Crystal & Space group & Case & Functional & Remark & Result \\
\hline
MnCoAlB2 & Amm2 & - & GGA-PBEsol & - & electronic density of states near the Fermi level (within about 0.2 eV) 0.558 states/eV per atom; G$_{VRH}$ 130.6 GPa; Hill Young's modulus E$_H$ 330.1 GPa; isotropic Poisson ratio (VRH) 0.264; longitudinal acoustic velocity (polycrystalline average) 8.181 km s⁻¹; S-wave velocity of the polycrystalline material 4.636 km s⁻¹ \\
Ag6BiSbS4Se4 & P1 & - & sX-LDA & doubtful: the gap is so narrow that the bands may be crossed or inverted & calculated band-gap energy 0.10 eV \\
Mg$_2$Cd$_3$S$_3$Se$_2$(100) & Imm2, #44 & thickness t = 4.2 Å & SG4 & - & CBM depth below vacuum 3.41 eV \\
Nb$_3$B$_4$ (niobium boride) & Immm, #71 & (010)-oriented surface, thickness t = 4.9 Å & r²SCAN & - & average nearest-neighbor distance 2.034 Å; slab thickness d between the centres of the outermost atoms 3.248 Å; separation of the closest pair of atoms 1.788 Å \\